Calculations on the reaction Ir(cod)(Cp)* → Ir(Cp)* + cod* on Ir(211) precovered with 5.5 H per nm² (1.82 nm² cell, cod: 1,5-cyclooctadiene) with harmonic transition-state theory on r2SCAN+rVV10//rev-vdW-DF2 (remark: the same calculation in rev-vdW-DF2 missed its lab check on clean surfaces' barriers; the barrier may be far too high, as the path may not begin at the reactant's lowest pose; DFT didn't follow the whole path; may be too fast, as any rise to the separated fragments isn't counted) yield a log10(reaction probability per collision from the gas) at 300 °C, site blocking by the layer ignored of 0.0.
With rev-vdW-DF2, we obtain for the band of the antisymmetric N-H stretch of hydrogen-bonded NH2 bonded to Si (one mode per cell) at the reacting site after the step N-H* + SiMe3(NMe2) → N-SiMe3* + HNMe2 on Si₃N₄ (amorphous, surface NH₂: 4.3 nm⁻², surface NH: 4.3 nm⁻²) (1.2 nm² per periodic cell) (remark: one small patch, and a learned potential made the glass; the product may have lower forms) a d_avg of the bonds involved in the stretching mode of 1.020 Å.
With r2SCAN, we obtain for N_P at the P core of the 30° Shockley partial dislocation in indium(III) phosphide (InP) [F4̄3m] (Burgers vector 1/6⟨112⟩, line along ⟨110⟩, glide plane (111), core structure: glide set, with its core atoms paired along the line, one defect per 16.7 Å of line) (remark: this method missed its lab check in Si) a defect–dislocation interaction energy at defect charge q = 0, with attraction counted as positive of 0.49 eV.
Calculations on the ligand transfer F* + B(CH3)3 → CH3* + BF(CH3)2, which hands CH3 to a top Zn atom (originally bonded to 4 F and 1 O) on fluorine-passivated wurtzite ZnO(101̄0) with 11.9 fluorine atoms per nm² (1.34 nm² slab cell) with HSE06-D3(BJ)//r2SCAN+rVV10 (remark: not checked against measurements; the surface is metastable, as it has a lower form) yield an energy of the most strongly bound state found relative to the separated reactants of -0.67 eV and a reaction energy from the most strongly bound state found to the separated products of 0.62 eV.
With r2SCAN, we obtain for vacancy-assisted K migration in palladium silicide (Pd₂Si) [P6̄2m] (substitutional on the Pd site, paired with V_Pd) (remark: not checked against measurements; activation energies built on it missed their lab check) an Em in the (001) plane of 1.26 eV, an upper bound on the barrier to 3D long-range migration, Em of 4.42 eV and an energy of the highest solute–vacancy exchange transition state above the lowest-energy solute–vacancy pair of 1.25 eV.
Calculations on a Cl atom (in Cl3OW; bonded to W, and to 2 Co of the surface) of reacted WOCl4 (split into Cl3OW (on Co) and Cl (on Co)) on bare Co(0001) (coverage 1.19 per nm²) with RPBE ΔSCF on r2SCAN+rVV10 geometries (remark: its lab check passed, but had no case like this; other products may be lower) yield a Cl 2p3/2 core-level binding energy (CLBE, Fermi-level reference, aligned to one measured peak) of 198.92 eV.
With r2SCAN, we obtain for La on Zr's site next to Ta on Zr's site in monoclinic ZrO2 [P21/c] (in its lowest form at each charge) (remark: not checked against measurements) an acceptor ionization energy (0/-) of 4.00 eV, a dε(0/-1)/dP, referenced to the VBM of 14 meV/GPa and a d[EC − ε(0/-1)]/dP of -13 meV/GPa.
With PBEsol, we obtain for selenium segregated at the Cu(111)∥Ru(0001) coincidence interface (area per solute 0.72 nm², surface cell ratio 13:12, relative rotation 16.1°, residual Ru strain -2.7% / -2.7%) (remark: the same calculation in r2SCAN missed its lab check; an idealized interface, with no sites tried inside the Ru; the conductor would break within itself first) a Rice-Wang strengthening energy per solute atom (positive = strengthening, negative = embrittling), solute remaining on the Ru surface of -2.67 eV.
With ωB97M-V//ωB97X-D3(BJ), we obtain for the gas-phase dissociative electron attachment e⁻ + Hf(SiH3)(NMe2)3 → Hf(SiH3)(NMe2)2⁻ + NMe2 (remark: not checked against measurements; a ground state's spin is unsure; spin-contaminated) an Eth (thermochemical, 0 K) of 4.06 eV.
Calculations on the reaction O-W(NtBu)2(NMe2)* + NH2 → O-W(NtBu)2(NMeCH2)* + NH3 (hydrogen abstraction by a radical; following O-H* + W(NtBu)2(NMe2)2 → O-W(NtBu)2(NMe2)* + HNMe2; the grafted W is bonded to one O of the surface) on SiO₂(101) (α-cristobalite, 4.9 single silanols/nm²) (A_cell = 1.63 nm²) with r2SCAN+rVV10 (remark: not checked against measurements; no other adsorption site was searched) yield a reactant adsorption energy (negative if bound) of -0.19 eV.
With RPBE on r2SCAN geometries, we obtain for Mg hopping between interstitial positions in molybdenum disilicide (MoSi₂) [I4/mmm] (remark: not checked against measurements; may not be converged with the cell's size) a solution energy at the highest saddle point, relative to bulk Mg of 7.53 eV.
With rev-vdW-DF2, we obtain for the reaction AlH3(N(CH3)3)* → AlH2(N(CH3)3)* + H* on Al/Rh-terminated RhAl(110) precovered with 5.9 Cl per nm² (1.01 nm² cell) (remark: this method missed its lab check on clean surfaces' barriers; the layer rearranges into a higher form than its reference, and a lower one may exist) an activation energy (Ea) relative to the adsorbed reactant state of 0.17 eV, a saddle-point energy with respect to the gaseous reactant of -2.67 eV and a transition-state destabilization relative to the clean surface, both energies referenced to the gas (positive = less stable) of 0.44 eV.
With binary-encounter-Bethe (BEB) theory on G0W0 levels//ωB97X-D3(BJ), we obtain for gaseous GeMe(NH2) (name: amido(methyl)germanium) (remark: not checked against measurements) an electron-impact ionization rate constant (Maxwellian EEDF, Te = 2 eV) of 5.2e-16 m³/s, an electron-impact ionization rate constant (Maxwellian EEDF, Te = 3 eV) of 3.4e-15 m³/s, an electron-impact ionization rate constant (Maxwellian EEDF, Te = 5 eV) of 1.8e-14 m³/s and an electron-impact ionization rate constant (Maxwellian EEDF, Te = 10 eV) of 8.2e-14 m³/s.
Calculations on wurtzite GaN with P on 2.08% of the anion sites (stress-free, Ga48PN47 cell, uniform polarization reversal through the layered hexagonal structure) with r2SCAN+rVV10 (remark: not checked against measurements) yield a polarization switching barrier of 493.3 meV per formula unit, an energy of the polarization-reversed state with respect to the starting state, for a fixed dopant arrangement of 0.0 meV per formula unit and a Ps = ΔP/2 along the c axis of 133.1 μC/cm².
With non-spin-polarized r2SCAN+rVV10//rev-vdW-DF2, we obtain for the reaction CHNH* → HCN* + H* on η2-CuAl(001) (remark: the same calculation in rev-vdW-DF2 missed its lab check; these minima needn't be the lowest) a forward activation energy from the local minimum immediately preceding the transition state of 1.879 eV and an activation energy for the back reaction from the local minimum just after the saddle point of 0.662 eV.
With PBE0-D3(BJ)//ωB97X-D3(BJ), we obtain for the product complex of the vapor-phase ligand redistribution ReCl₅ + Zn(C₂H₅)₂ → Re(C₂H₅)Cl₄ + Zn(C₂H₅)Cl (total spin 1) (remark: not checked against measurements; strong spin-orbit coupling is left out) an enthalpy relative to the separated reactants at 298 K of -189.2 kJ mol⁻¹.
With G0W0@ωB97X-D3(BJ)//ωB97X-D3(BJ), we obtain for gaseous CoCp(py) (name: (cyclopentadienyl)(pyridine)cobalt) (remark: not checked against measurements) an electron binding energy of occupied level 25, numbered downward from the highest with degenerate levels taken together of 16.9 eV, an electron binding energy of occupied level 26, numbered downward from the highest with degenerate levels taken together of 18.5 eV, an electron binding energy of occupied level 27, numbered downward from the highest with degenerate levels taken together of 21.2 eV, an electron binding energy of occupied level 28, numbered downward from the highest with degenerate levels taken together of 21.3 eV, an electron binding energy of occupied level 29, numbered downward from the highest with degenerate levels taken together of 24.9 eV and an electron binding energy of occupied level 30, numbered downward from the highest with degenerate levels taken together of 25.8 eV.
With r2SCAN+rVV10, we obtain for the etch step F2(g) → F (on a further Si and its neighbour Si) + F (on the site's own Si), with the surface's Si-Si parted (the first reaction of F2 near the Si-Si chain bond of (*Si)(*SiH)SiF2; once the site has reacted with 1 HF) on (110)-oriented silicon in which every top surface atom carries one H atom (A_cell = 1.25 nm²) an outward dipole moment of the cell with the products adsorbed, relative to the unreacted surface of -0.08 e Å.
With rev-vdW-DF2, we obtain for Ni(cyclo[CCHCHCHCH])(CH2CHCH2) adsorbed on Al-terminated Ni2Al3(10-11) (remark: this method missed its lab check; an adsorbate's ring lies on the surface, and has nearly left its metal) a formation energy E_f with respect to solid nickel and gaseous CH₄ and H₂ of 6.51 eV.
With r2SCAN+rVV10, we obtain for the reaction O-H* + BCl3 → O-BCl2* + HCl (first ligand exchange) on chlorinated α-Al₂O₃(0001) carrying 5.1 terminal Cl and 5.1 μ-OH groups per nm² (A_cell = 1.37 nm²) (remark: this method missed its lab check on barriers) a barrier height ΔE‡ referenced to the adsorbed reactant state of 1.88 eV, a barrier height measured from the separated reactants of 1.65 eV and an overall barrier height including desorption, max(Ej − Ei) over all states i and later states j of 1.88 eV.
With HSE06, we obtain for a W interstitial (Wᵢ) in tellurantimony (antimony(III) telluride) a dNN(W–Te) at q = 0 of 2.46 Å.
Calculations on a Zn atom (bonded to 4 O; 3.92 Å from the defect) at interstitial H (charge +1; as a hydroxyl; nearest metals In at 2.5 Å, In at 2.5 Å, In at 2.6 Å, In at 2.7 Å and In at 3.5 Å) in a-In-Zn-O (cation ratio In:Zn = 1:2) with r2SCAN (remark: such values missed their lab check; a learned potential made the glass; includes a lasting rearrangement of the glass) yield a ⁶⁷Zn quadrupolar coupling constant C_Q of -24.6 MHz and an asymmetry parameter of the nuclear quadrupole interaction of 0.29.
With rev-vdW-DF2, we obtain for the band of the O-H stretch of hydrogen-bonded OH bonded to two Hf (the higher in wavenumber of 2 such; one mode per cell) at the reacting site after the step O-H* + MoOCl4 → O-MoOCl3* + HCl on OH-covered monoclinic HfO₂(1̄11) (2.3 terminal OH nm⁻², 2.3 bridging OH nm⁻²) (1.3 nm² per periodic cell) (remark: such values missed their lab check in r2SCAN+rVV10; other bonds also changed, which the equation doesn't show; the product may have lower forms) a ν̃_harm of 3227 cm^-1.
Calculations on AlH(CH₃)₂ on the CH₃-modified Al₃Ta(110) slab (aluminum termination, initial CH₃ surface density 8.6 per nm²) (slab cell with a surface area of 1.4 nm²) with r2SCAN+rVV10//rev-vdW-DF2 (remark: the same calculation in rev-vdW-DF2 missed its lab check on clean surfaces; an adsorbed state may be short-lived; the layer has a lower arrangement that the search missed) yield an adsorption energy, with more negative values meaning stronger binding of -0.57 eV.